Computed values

Calculations on the reaction [C8H17S]* + Ru(EtCp)2 → EtCp* + [C8H17S]Ru(EtCp) (Ru(EtCp)2 = bis(ethylcyclopentadienyl)ruthenium) at a full inhibitor layer of 1-octanethiol (bound by OctSH → C8H17S* + ½ H2; 6.1 per nm²), less one molecule per cell, on clean Cu(111) (1.48 nm² supercell, gas pressure 10 Pa) with transition-state theory on optB88-vdW//r²SCAN+rVV10 (remark: not checked against measurements; a higher saddle may lie on the way; an inhibitor lifts off the surface, over an unknown barrier; from a constrained structure, not a true saddle; includes a rearrangement of the surface; the top may be a constrained point on the way into the layer; with estimated vibrations) yield an Arrhenius parameter Ea for the rate constant from the adsorbed state at 250 °C of 2.43 eV, a lg(k/s⁻¹) for the reaction starting from the adsorbed state, 250 °C of -9.5 and a log10 of the reaction probability at 250 °C of -33.2.

Calculations on Ta(NH2)F2 adsorbed on N-terminated ε-TaN(10-11) with rev-vdW-DF2 yield a shortest Ta–N bond length between adsorbate and surface of 2.01 angstrom, a shortest tantalum-tantalum bond from adsorbate to surface of 2.86 angstrom, a shortest F–Ta bond length between adsorbate and surface of 2.25 angstrom, a shortest N–Ta bond length between adsorbate and surface of 2.16 angstrom, a longest Ta-F bond length in the adsorbate of 2.08 angstrom and a d(Ta–N) in the adsorbate of 2.16 angstrom.

Calculations on the gas-phase silylation reaction Al(CH3)2Cl + SiH2Cl2 → Al(SiHCl2)(CH3)2 + HCl with r²SCAN-D4//ωB97X-D3(BJ) (remark: not checked against measurements) yield a heat of reaction ΔH at 298 K of 168.8 kJ mol⁻¹.

Calculations on the removal of one surface atom as SiH2(g) on Si(111) with a full top-site H termination (one H per top Si atom) after adsorbing 1.7 H per nm² (in-plane supercell area: 1.15 nm2) with RPBE//r²SCAN+rVV10 (remark: not checked against measurements; a rebuilt layer, which a real surface needn't reach; an upper bound) yield an E_rem, lowest value among the sites found, any ligands sourced from the surface of 3.81 eV.

With DFT-r2SCAN, we obtain for cleavage through a sheet of interstitial H in the (10-10) plane of AlN (space group P63mc) (wurtzite structure, 12.95 H per nm² or 2 per primitive cell of the plane, neutral cell, cut between atomic planes 1.79 Å apart, with Al and N outermost on both sides, with H on the relaxed surface after cleaving) (remark: may depend on the slab's thickness; may be a surface state) an energy to raise an electron from the highest filled state to the vacuum level at the face with H of 7.02 eV.

With transition-state theory on ωB97M-V//r²SCAN+rVV10, we obtain for HfCl4 adsorbed on a full inhibitor layer of dichlorodimethylsilane (bound by SiMe2Cl2 + H* → SiC2H6Cl* + HCl; 2.8 per nm²) on a-SiO2 (4.1 OH/nm²) (1.45 nm² periodic slab model) (remark: not checked against measurements; one patch of a glass that a learned potential made; the slab has a lower form; with estimated vibrations) a log10(k_des/s⁻¹) for molecular desorption at 150 °C of 10.7, a log10(k_des/s⁻¹) for molecular desorption at 250 °C of 12.1 and a log10(k_des/s⁻¹) for molecular desorption at 350 °C of 13.0.

With ωB97X-D3(BJ), we obtain for the product complex of the gas-phase ligand exchange Ir(acac)(cod) + Si2H6 → IrH(cod) + CH3C(O)CHC(CH3)OSiH2SiH3 (singlet; acac: acetylacetonate, cod: 1,5-cyclooctadiene) a molar entropy at 298 K and 1 bar referenced to the isolated reactants of -190.1 J/(mol K), a d(Ir–Si) of the shorter extra bond linking the two reactants of 2.32 angstrom, an Ir–Si Mayer bond order (shorter extra bond linking the reactants) of 0.86, a length of the longer additional bond between the reactants (Ir-Si) of 2.41 angstrom, an Ir–Si Mayer bond order (longer extra bond linking the reactants) of 0.72 and a C···Si separation in the additional bonding contact between the reactants of 2.84 angstrom.

With DFT-r2SCAN, we obtain for an O atom (bonded to 2 In and 2 Zn; 2.78 Å from the defect) at interstitial H (charge +1; as a hydroxyl; nearest metals Zn at 2.4 Å, Zn at 2.5 Å, In at 2.5 Å, Zn at 2.5 Å and Ga at 2.6 Å) in In-Ga-Zn oxide (amorphous, 5:1:6 metal atomic ratio) (remark: such values missed their lab check; a learned potential made the glass) a ¹⁷O quadrupole coupling constant (C_Q) of 1.15 MHz and an asymmetry parameter η of the electric field gradient tensor of 0.88.

Calculations on an isolated pair of neutral Cl and Ca atoms (lowest electronic state found, positive if the Ca end is positive) with scalar-relativistic r²SCAN yield a dipole moment μ at an interatomic distance of 1 Å of 1.00 D, a dipole moment μ at an interatomic distance of 1.1 Å of 0.88 D, a dipole moment μ at an interatomic distance of 1.2 Å of -0.90 D, a dipole moment μ at an interatomic distance of 1.3 Å of -0.16 D, a dipole moment μ at an interatomic distance of 1.4 Å of 1.08 D and a dipole moment μ at an interatomic distance of 1.5 Å of 1.45 D.

With r²SCAN+rVV10, we obtain for the reaction Si-N + CH3OH → Si-OCH3 + H-N of one molecule with one Si-N bond in hydrogenated amorphous silicon carbonitride (SiCN:H) with 39% H (modelled as Si36N22C28H54) (lowest found in a search over such bonds) (remark: this method missed its lab check on reaction energies; the glass is a bond-switching model) an energy of reaction from the separated gas molecule and glass, negative when energetically favored of -1.91 eV.

Calculations on the Co(acac)2/Si3H8 thermal ALD process for CoSi2 on Si-terminated CoSi2(111) (doses: 10 Pa for 2 s then 100 Pa for 10 s, with 5 s purges, acac: acetylacetonate) with a mean-field microkinetic model on optB88-vdW//rev-vdW-DF2 (worse than guessing on published processes) (remark: this model missed its lab check; growth from the precursor alone may be false; the model has no sink for the precursor's carbon, so any that stays limits growth; saturation is unsure, as dense layers rebuild the surface; no growth of CoSi2, with solid SiO2 favoured; that may be false, as this functional puts deposition too far uphill) yield a net Co growth per cycle at 100 °C of 0.00 atoms/nm², a net Si growth per cycle at 100 °C of 0.00 atoms/nm², a net Co growth per cycle at 200 °C of 0.00 atoms/nm², a net Si growth per cycle at 200 °C of 0.00 atoms/nm², a net Co growth per cycle at 300 °C of 0.00 atoms/nm² and a net Si growth per cycle at 300 °C of 0.00 atoms/nm².

With r²SCAN+rVV10//rev-vdW-DF2, we obtain for solid La(diglyme)(hfac)3 (hypothetical molecular solid isotypic with the praseodymium analogue, ordered approximant of a disordered crystal, P21/c, Z(primitive) = 4) (remark: the same calculation in rev-vdW-DF2 missed its lab check on differences between like compounds) a sublimation energy at 0 K without ZPE of 189.3 kJ mol⁻¹ and a ΔH_sub(298 K) estimated as ΔE_static − 2RT of 184.3 kJ mol⁻¹.